First-principles data

formula; symmetry; method; result
La2SiO4CN2; P21/c; DFT-r2SCAN; "per-atom electron population of the occupied La(5d) states 1.1; occupied La 5d band center relative to the valence band maximum -3.42 eV; per-atom electron population of the occupied La(4f) states 0.2; occupied La 4f band center relative to the valence band maximum -2.35 eV; per-atom electron population of the occupied Si(3p) states 0.8; occupied Si 3p band center relative to the valence band maximum -4.52 eV"
Al3Co; P42/mnm; DFT-r2SCAN; "per-atom electron population of the occupied Co(3d) states 8.2; barycentre of the filled part of the Co 3d band referenced to the Fermi energy -2.35 eV; per-atom electron population of the occupied Al(3p) states 2.1; barycentre of the filled part of the Al 3p band referenced to the Fermi energy -4.21 eV"
RhTbSb; Pnma; DFT-r2SCAN; "per-atom electron population of the occupied Tb(5d) states 2.2; barycentre of the filled part of the Tb 5d band referenced to the Fermi energy -2.55 eV; per-atom electron population of the occupied Rh(4d) states 8.5; barycentre of the filled part of the Rh 4d band referenced to the Fermi energy -2.39 eV; per-atom electron population of the occupied Sb(5s) states 1.4; barycentre of the filled part of the Sb 5s band referenced to the Fermi energy -10.20 eV"
Sn4Ni4Sc3; Immm; DFT-r2SCAN; "per-atom electron population of the occupied Sc(3d) states 1.9; barycentre of the filled part of the Sc 3d band referenced to the Fermi energy -2.04 eV; per-atom electron population of the occupied Ni(3d) states 9.0; barycentre of the filled part of the Ni 3d band referenced to the Fermi energy -1.75 eV; per-atom electron population of the occupied Sn(5s) states 1.4; barycentre of the filled part of the Sn 5s band referenced to the Fermi energy -8.18 eV"
CH2N4O; P41212; r2SCAN+rVV10; "per-atom electron population of the occupied C(2p) states 1.9; occupied C 2p band center relative to the valence band maximum -6.49 eV; per-atom electron population of the occupied H(1s) states 0.5; occupied H 1s band center relative to the valence band maximum -8.67 eV; per-atom electron population of the occupied O(2p) states 4.7; occupied O 2p band center relative to the valence band maximum -3.01 eV"
As4Te3; R-3m; r2SCAN+rVV10; "per-atom electron population of the occupied Te(5p) states 4.0; barycentre of the filled part of the Te 5p band referenced to the Fermi energy -3.43 eV"
CrCdCsCl6; P312; r2SCAN+U+rVV10; "per-atom electron population of the occupied Cl(3p) states 5.6; occupied Cl 3p band center relative to the valence band maximum -1.48 eV"
K4H5PO16S3; P1; DFT-r2SCAN; "per-atom electron population of the occupied K(3p) states 6.0; occupied K 3p band center relative to the valence band maximum -10.77 eV; per-atom electron population of the occupied H(1s) states 0.4; occupied H 1s band center relative to the valence band maximum -8.22 eV; per-atom electron population of the occupied P(3p) states 1.1; occupied P 3p band center relative to the valence band maximum -6.02 eV"
Cu6Zn2Ge; P-1; DFT-r2SCAN; "per-atom electron population of the occupied Cu(3d) states 9.8; barycentre of the filled part of the Cu 3d band referenced to the Fermi energy -3.41 eV; per-atom electron population of the occupied Zn(3d) states 10; barycentre of the filled part of the Zn 3d band referenced to the Fermi energy -7.87 eV; per-atom electron population of the occupied Ge(4s) states 1.6; barycentre of the filled part of the Ge 4s band referenced to the Fermi energy -9.28 eV"
CuPt3Sr4; Pmm2; DFT-r2SCAN; "per-atom electron population of the occupied Pt(5d) states 9.5; barycentre of the filled part of the Pt 5d band referenced to the Fermi energy -2.64 eV; per-atom electron population of the occupied Cu(3d) states 9.9; barycentre of the filled part of the Cu 3d band referenced to the Fermi energy -2.80 eV"
V2MgO6; Amm2; DFT-r2SCAN; "per-atom electron population of the occupied V(3d) states 2.9; occupied V 3d band center relative to the valence band maximum -3.26 eV; per-atom electron population of the occupied O(2p) states 4.8; occupied O 2p band center relative to the valence band maximum -2.19 eV"
SnRhCu2; P4/mmm; DFT-r2SCAN; "per-atom electron population of the occupied Sn(5p) states 2.9; barycentre of the filled part of the Sn 5p band referenced to the Fermi energy -4.66 eV"
W2Cr3Mn3O16; P1; r2SCAN+U; "per-atom electron population of the occupied Mn(3d) states 4.8; occupied Mn 3d band center relative to the valence band maximum -4.74 eV; per-atom electron population of the occupied Cr(3d) states 4.1; occupied Cr 3d band center relative to the valence band maximum -2.72 eV; per-atom electron population of the occupied W(5d) states 2.9; occupied W 5d band center relative to the valence band maximum -6.03 eV"
La6In2CO; Fm-3m; DFT-r2SCAN; "per-atom electron population of the occupied La(5d) states 1.9; barycentre of the filled part of the La 5d band referenced to the Fermi energy -1.69 eV; per-atom electron population of the occupied La(4f) states 0.2; barycentre of the filled part of the La 4f band referenced to the Fermi energy -1.81 eV; per-atom electron population of the occupied In(5s) states 1.2; barycentre of the filled part of the In 5s band referenced to the Fermi energy -5.08 eV"
Mn3Si4; I4/mmm; DFT-r2SCAN; "per-atom electron population of the occupied Mn(3d) states 6.3; barycentre of the filled part of the Mn 3d band referenced to the Fermi energy -2.00 eV; per-atom electron population of the occupied Si(3p) states 2.8; barycentre of the filled part of the Si 3p band referenced to the Fermi energy -5.38 eV"
Ru4CuGa5; P4/mmm; DFT-r2SCAN; "per-atom electron population of the occupied Ru(4d) states 7.5; barycentre of the filled part of the Ru 4d band referenced to the Fermi energy -2.12 eV; per-atom electron population of the occupied Cu(3d) states 9.7; barycentre of the filled part of the Cu 3d band referenced to the Fermi energy -3.77 eV; per-atom electron population of the occupied Ga(4s) states 1.0; barycentre of the filled part of the Ga 4s band referenced to the Fermi energy -7.54 eV"
Al4PtNiY2; Amm2; DFT-r2SCAN; "per-atom electron population of the occupied Al(3p) states 2.3; barycentre of the filled part of the Al 3p band referenced to the Fermi energy -2.94 eV"
TaSrAsO6; P312; DFT-r2SCAN; "per-atom electron population of the occupied Ta(5d) states 2.3; occupied Ta 5d band center relative to the valence band maximum -3.22 eV; per-atom electron population of the occupied As(4s) states 0.6; occupied As 4s band center relative to the valence band maximum -8.50 eV; per-atom electron population of the occupied As(4p) states 1.1; occupied As 4p band center relative to the valence band maximum -4.95 eV"
SnCdGeO5; C2/c; DFT-r2SCAN; "per-atom electron population of the occupied Cd(4d) states 10; occupied Cd 4d band center relative to the valence band maximum -6.17 eV; per-atom electron population of the occupied Sn(5s) states 0.6; occupied Sn 5s band center relative to the valence band maximum -6.48 eV; per-atom electron population of the occupied Sn(5p) states 0.9; occupied Sn 5p band center relative to the valence band maximum -3.82 eV"
Zn3Sr3Si; C2/m; DFT-r2SCAN; "per-atom electron population of the occupied Zn(3d) states 10; barycentre of the filled part of the Zn 3d band referenced to the Fermi energy -7.34 eV; per-atom electron population of the occupied Si(3p) states 4.2; barycentre of the filled part of the Si 3p band referenced to the Fermi energy -2.29 eV"
PaCe3Sr4N8; R-3m; DFT-r2SCAN; "per-atom electron population of the occupied Ce(5d) states 1.6; barycentre of the filled part of the Ce 5d band referenced to the Fermi energy -3.01 eV; per-atom electron population of the occupied Ce(4f) states 1.0; barycentre of the filled part of the Ce 4f band referenced to the Fermi energy -1.53 eV; per-atom electron population of the occupied Pa(6d) states 1.9; barycentre of the filled part of the Pa 6d band referenced to the Fermi energy -3.38 eV"
Au4Ba3Sb2; C2/m; r2SCAN+rVV10; "per-atom electron population of the occupied Ba(5p) states 6.0; barycentre of the filled part of the Ba 5p band referenced to the Fermi energy -13.56 eV; per-atom electron population of the occupied Au(5d) states 9.8; barycentre of the filled part of the Au 5d band referenced to the Fermi energy -4.26 eV; per-atom electron population of the occupied Sb(5s) states 1.8; barycentre of the filled part of the Sb 5s band referenced to the Fermi energy -9.06 eV"
SnHgAg2S4; I-42m; r2SCAN+rVV10; "per-atom electron population of the occupied Sn(5p) states 1.9; per-atom electron population of the occupied S(3p) states 4.8; occupied S 3p band center relative to the valence band maximum -3.16 eV"
Sc2LaGe4; Immm; DFT-r2SCAN; "per-atom electron population of the occupied Ge(4s) states 1.4; barycentre of the filled part of the Ge 4s band referenced to the Fermi energy -8.71 eV; per-atom electron population of the occupied Ge(4p) states 2.9; barycentre of the filled part of the Ge 4p band referenced to the Fermi energy -2.92 eV"